DFT-PBE run on In2PAs (Cm), -1% uniaxial strain along [100] finished: maximum first-shell P–neighbour separation r_max = 2.614 Å, average lateral strain = 0.282 %
DFT-PBEsol run on AlBiPAs (Pmm2), external pressure of 0.5 GPa finished: maximum first-shell P–neighbour separation r_max = 2.364 Å, dilatation ΔV/V = -0.863 %
DFT-PBEsol run on ordered GaP0.25As0.5Sb0.25 (Pm), (100) biaxial strain, ε = -1.5% finished: maximum first-shell P–neighbour separation r_max = 2.434 Å, out-of-plane strain ε⊥ for the (100) orientation = 0.752 %
DFT-PBEsol run on In4GaAlP6 (Cm), -3% uniaxial strain along [100] finished: maximum first-shell P–neighbour separation r_max = 2.527 Å, average lateral strain = 1.050 %
DFT-PBEsol run on Al2Ga4P5Sb (Cm), (010) biaxial strain, ε = +0.8% finished: maximum first-shell P–neighbour separation r_max = 2.431 Å, out-of-plane strain ε⊥ for the (010) orientation = -0.443 %
DFT-PBE run on In2Sr4PN (Amm2), uniaxial [100] strain of +1% finished: maximum first-shell P–neighbour separation r_max = 2.998 Å, average lateral strain = -0.306 %
DFT-PBEsol run on ZnP2O6 (Cc), -1% uniaxial strain along [010] finished: maximum first-shell P–neighbour separation r_max = 1.616 Å, average lateral strain = 0.188 %
DFT-PBE run on ordered In0.5Ga0.5P0.5As0.5 (Pmm2), (100) biaxial strain, ε = +1% finished: maximum first-shell P–neighbour separation r_max = 2.589 Å, out-of-plane strain ε⊥ for the (100) orientation = -0.548 %
DFT-PBE run on ordered Ta0.5Nb0.5As0.5P0.5 (Imm2), external pressure of 7.5 GPa finished: maximum first-shell P–neighbour separation r_max = 2.540 Å, dilatation ΔV/V = -3.777 %
DFT-PBE run on AlGa2PAs2 (Imm2), uniaxial [001] strain of +2.4% finished: maximum first-shell P–neighbour separation r_max = 2.412 Å, average lateral strain = -0.698 %
DFT-PBE run on InGaAlP3 (Cm), -3% uniaxial strain along [010] finished: maximum first-shell P–neighbour separation r_max = 2.572 Å, average lateral strain = 0.716 %
DFT-PBE run on CrCsP2Se7 (C2), uniaxial [100] strain of +0.5% finished: maximum first-shell P–neighbour separation r_max = 2.331 Å, average lateral strain = -0.152 %
DFT-PBE run on ordered Ga0.75Al0.25P (Cm), (001) biaxial strain, ε = -1.5% finished: maximum first-shell P–neighbour separation r_max = 2.383 Å, out-of-plane strain ε⊥ for the (001) orientation = 1.043 %
DFT-r2SCAN run on Mo2WTaP4 (Amm2), (001) biaxial strain, ε = -1% finished: maximum first-shell P–neighbour separation r_max = 2.492 Å, out-of-plane strain ε⊥ for the (001) orientation = 0.832 %
DFT-PBEsol run on Ni4EuBaP4 (C2/m), (100) biaxial strain, ε = -1.2% finished: maximum first-shell P–neighbour separation r_max = 2.270 Å, out-of-plane strain ε⊥ for the (100) orientation = 2.185 %
PBE+D3(BJ) run on AlB5N3P3 (Amm2), external pressure of 1.5 GPa finished: maximum first-shell P–neighbour separation r_max = 1.898 Å, dilatation ΔV/V = -3.382 %
DFT-PBE run on Ru2CuP2I2 (F-43m), uniaxial [111] strain of +1% (remark: doubtful) finished: maximum first-shell P–neighbour separation r_max = 2.454 Å, average lateral strain = -0.215 %
DFT-r2SCAN run on Al4NPAs2 (Cm), (001) biaxial strain, ε = -3% finished: maximum first-shell P–neighbour separation r_max = 2.358 Å, out-of-plane strain ε⊥ for the (001) orientation = 2.407 %
DFT-PBEsol run on In2Ga2PAs3 (Pm), -1.2% biaxial strain in the (001) plane finished: maximum first-shell P–neighbour separation r_max = 2.553 Å, out-of-plane strain ε⊥ for the (001) orientation = 0.786 %
DFT-PBE run on InGa4P5 (Imm2), +1.5% uniaxial strain along [100] finished: maximum first-shell P–neighbour separation r_max = 2.560 Å, average lateral strain = -0.326 %
DFT-r2SCAN run on Al3NPSb (Cm), +0.5% uniaxial strain along [100] finished: maximum first-shell P–neighbour separation r_max = 2.411 Å, average lateral strain = -0.146 %
DFT-PBE run on ordered AlP0.5As0.5 (Cm), (001) biaxial strain, ε = +1.6% finished: maximum first-shell P–neighbour separation r_max = 2.429 Å, out-of-plane strain ε⊥ for the (001) orientation = -0.788 %
DFT-PBEsol run on Ag5PS4Cl2 (Amm2) finished: maximum first-shell P–neighbour separation r_max = 2.080 Å
DFT-PBEsol run on Ga6N5P (Cm), uniaxial [010] strain of +4.5% finished: maximum first-shell P–neighbour separation r_max = 2.269 Å, average lateral strain = -1.092 %
DFT-PBEsol run on Al5GaN3P3 (Cm), (001) biaxial strain, ε = +1% finished: maximum first-shell P–neighbour separation r_max = 2.438 Å, out-of-plane strain ε⊥ for the (001) orientation = -0.781 %
DFT-PBE run on AlGaNP (Pmm2), (001) biaxial strain, ε = +0.5% finished: maximum first-shell P–neighbour separation r_max = 2.321 Å, out-of-plane strain ε⊥ for the (001) orientation = -0.533 %
DFT-PBE run on Mo3VP4 (Pmm2), uniaxial [001] strain of +3% finished: maximum first-shell P–neighbour separation r_max = 2.499 Å, average lateral strain = -0.708 %
DFT-PBEsol run on Ga4N2PAs (Pm), (010) biaxial strain, ε = +0.8% finished: maximum first-shell P–neighbour separation r_max = 2.400 Å, out-of-plane strain ε⊥ for the (010) orientation = -0.575 %
DFT-PBEsol run on B4N2AsP (P1), uniaxial [001] strain of +1% finished: maximum first-shell P–neighbour separation r_max = 2.006 Å, average lateral strain = -0.383 %
DFT-PBEsol run on Nb4AsP3 (C2), +2.25% biaxial strain in the (010) plane finished: maximum first-shell P–neighbour separation r_max = 2.591 Å, out-of-plane strain ε⊥ for the (010) orientation = -1.947 %
DFT-PBE run on ordered GaP0.5As0.25Sb0.25 (Pmm2), (100) biaxial strain, ε = +2% finished: maximum first-shell P–neighbour separation r_max = 2.473 Å, out-of-plane strain ε⊥ for the (100) orientation = -0.923 %
DFT-PBE run on MoP2 (molybdenum diphosphide) (C2/m), (001) biaxial strain, ε = -1.5% finished: maximum first-shell P–neighbour separation r_max = 2.757 Å, out-of-plane strain ε⊥ for the (001) orientation = 0.923 %